NbHfBa2O6 in P4/mmm, #123, neutral O self-interstitial (O_i), 30-atom simulation cell, with respect to the elemental phases by LDA (remark: doubtful: it includes the strain energy of another functional's geometry) → energy of formation -2.15 eV
B4 MgO, neutral Mg self-interstitial (Mg_i), supercell of 36 atoms, under magnesium-rich conditions by PBE (remark: doubtful: it includes the strain energy of another functional's geometry) → energy of formation 5.20 eV
hcp Zr, neutral monovacancy (V_Zr), 36-atom simulation cell, with respect to the elemental phases by LDA (remark: doubtful: it includes the strain energy of another functional's geometry) → energy of formation 2.46 eV; vs lab value: Zr (β (bcc), Im-3m): vacancy formation energy = 1.75 eV
HfZrO4 in P-4m2, neutral Hf-on-Zr antisite, 24-atom cell, from the pure elements by r2SCAN+rVV10 (remark: doubtful: it includes the strain energy of another functional's geometry) → energy of formation -0.27 eV
TiHfSi4 in Amm2, #38, neutral Si vacancy (V_Si) (site 2 of 4), 30-atom simulation cell, with respect to the elemental phases by PBEsol → energy of formation 1.03 eV
Al3InP4 in P-43m, neutral Li interstitial, 32-atom cell, from the pure elements by MACE-MPA-0 (machine-learned potential) → energy of formation -0.04 eV
Au5Cu3 in I4/mmm, #139, neutral Au on the Cu site (Au_Cu) (next to 8 Au and 4 Cu), supercell of 32 atoms, under gold-rich conditions by PBEsol → energy of formation -0.13 eV
Sc2Ge2Te5 in P-3m1, neutral Te vacancy (next to 3 Ge and 3 Sc), 36-atom cell, from the pure elements by LDA (remark: doubtful: it includes the strain energy of another functional's geometry) → energy of formation 2.73 eV
YLaO3 in P3m1, #156, neutral O vacancy (V_O) (12-fold site), 30-atom simulation cell, with respect to the elemental phases by PBE (remark: doubtful: it includes the strain energy of another functional's geometry) → energy of formation 6.48 eV
Pb4SSeTe2 in Pmm2, #25, neutral Pb vacancy (V_Pb) (site 3 of 4), 32-atom simulation cell, with respect to the elemental phases by PBEsol → energy of formation 2.11 eV
NbWTe4, neutral Te vacancy (V_Te) (next to 1 Nb and 2 W) in a sheet, 36-atom simulation cell, with respect to the elemental phases by r2SCAN+D3(BJ) → energy of formation 2.28 eV
NbBiNa2O6 in R3, #146, neutral O vacancy (V_O) (site 1 of 2), 30-atom simulation cell, with respect to the elemental phases by SevenNet-0 (machine-learned potential) → energy of formation 0.21 eV